Simulation summary

1. Au2InBi (Pmmm): HSE (remark: without LO-TO splitting) highest zone-center phonon frequency 109 cm⁻¹
2. HgCdZn2TeSe3 (Pm): SevenNet-0 (machine-learned potential) (remark: without LO-TO splitting) highest zone-center phonon frequency 186 cm⁻¹
3. CoAg₂Al₂ (Imm2, no. 44): PET-OMat-S (machine-learned potential) (remark: without LO-TO splitting) highest zone-center phonon frequency 338 cm⁻¹
4. In₃VO₇ (R3m, no. 160): PET-MAD-S 1.6 (machine-learned potential) (remark: without LO-TO splitting) highest zone-center phonon frequency 926 cm⁻¹
5. EuCa₂Sn₄ (Immm, no. 71): MACE-MPA-0 (machine-learned potential) (remark: without LO-TO splitting) highest zone-center phonon frequency 173 cm⁻¹
6. MgHg₂ZnTe₄ (R3m, no. 160): GGA-PBEsol (remark: without LO-TO splitting) highest zone-center phonon frequency 261 cm⁻¹
7. NiAg₅ (Cmmm, no. 65): EAM (force field) (remark: without LO-TO splitting) highest zone-center phonon frequency 187 cm⁻¹
8. K2Au2TiTe4 (C222): GGA-PBEsol (remark: without LO-TO splitting) highest zone-center phonon frequency 279 cm⁻¹
9. Cu₂CdIn₂Se₅ (Cm, no. 8): GGA-PBEsol (remark: without LO-TO splitting) highest zone-center phonon frequency 222 cm⁻¹
10. Ta₂CrMn (Fm-3m, no. 225): SevenNet-l3i5 (machine-learned potential) (remark: without LO-TO splitting) highest zone-center phonon frequency 223 cm⁻¹
11. HfAu2 (I4/mmm), at 3 GPa: r²SCAN (remark: without LO-TO splitting) highest zone-center phonon frequency 150 cm⁻¹
12. MgCo2B2 (I4/mmm): r²SCAN (remark: without LO-TO splitting) highest zone-center phonon frequency 579 cm⁻¹
13. Cu₂ZrTe₃ (Imm2, no. 44): GGA-PBEsol (remark: without LO-TO splitting) highest zone-center phonon frequency 226 cm⁻¹
14. La₂S₂HF (P-6m2, no. 187): GGA-PBEsol (remark: without LO-TO splitting) highest zone-center phonon frequency 1013 cm⁻¹
15. CsMg₂Cd₂As₃ (P-4m2, no. 115): GGA-PBEsol (remark: without LO-TO splitting) highest zone-center phonon frequency 265 cm⁻¹
16. MgTiGa₂ (P4/mmm, no. 123): HSE (remark: without LO-TO splitting) highest zone-center phonon frequency 327 cm⁻¹